At the DD-PBE0 on HSE06 geometries level, Al on Si's site next to Al on Si's site in 3C-SiC in F-43m (3C polytype, charge -1, spin 1/2, about C2v symmetry, nucleus: Si with 4 C at 1.83 to 1.89 Å, 1.83 Å from the atom with the most spin, mean of 2 alike) (remark: the isotropic part lacks core polarization) shows a Si-29 contact hyperfine constant of 19.3 MHz and an anisotropic HF interaction constant b for ²⁹Si (defined by A∥ = a + 2b) of -0.13 MHz.
At the DD-PBE0 on HSE06 geometries level, Bi on Si's site next to interstitial N in diamond cubic Si in Fd-3m (charge +1, spin 1/2, about Cs symmetry, nucleus: Si with 4 Si at 2.36 Å, 9.56 Å from the atom with the most spin) (remark: sensitive to the k-mesh; the isotropic part lacks core polarization) shows a Si-29 contact hyperfine constant of -17.0 MHz and an anisotropic HF interaction constant b for ²⁹Si (defined by A∥ = a + 2b) of -2.07 MHz.
According to PBEsol on HSE06 geometries, W(i) in zinc-blende SiGe (an ordered alloy, charge +1, spin 1/2, about C3v symmetry, nucleus: Si with 4 Ge at 2.39 to 2.41 Å, 4.6 Å from the atom with the most spin, mean of 6 alike) (remark: sensitive to the k-mesh; the isotropic part lacks core polarization) has a Si-29 contact hyperfine constant of 1.60 MHz and an anisotropic HF interaction constant b for ²⁹Si (defined by A∥ = a + 2b) of 0.30 MHz.